Calculated properties

- amorphous InGaZnO4 of low density (5.53 g/cm³), Zn atom (bonded to 3 O; 3.27 Å from the defect) at an O vacancy (charge 0; the missing O was bonded to 1 Ga and 3 Zn; nearest metals Zn at 1.7 Å, Ga at 1.8 Å, Zn at 2.2 Å, Zn at 3.3 Å and Zn at 3.5 Å): DFT (r2SCAN) (remark: not checked against measurements; a learned potential made the glass; with the core hole its sign may differ) initial-state chemical shift of the Zn 1s binding energy from its mean in the defect-free film 0.87 eV, initial-state chemical shift of the Zn 1s XPS binding energy from the same atom's defect-free value -0.24 eV